DFT results

formula; case; theory; remark; electric quadrupole interaction constant C_Q(⁶⁷Zn) [MHz]
amorphous InGaZnO4 of low density (5.24 g/cm³); "Zn atom (bonded to 4 O; 3.89 Å from the defect) at an O vacancy holding one H (charge -1; as H on metal; the missing O was bonded to 1 Ga and 2 Zn; nearest metals Zn at 1.6 Å, Ga at 1.7 Å, Zn at 2.1 Å, Zn at 2.8 Å and Zn at 3.7 Å)"; LAK on r²SCAN geometries; "such values missed their lab check; a learned potential made the glass; it may ionize in a larger cell; metals trap two of the electrons, and in HSE06 such forms are almost never as stable as charge +1; the sign means little, as η is near 1"; 12.1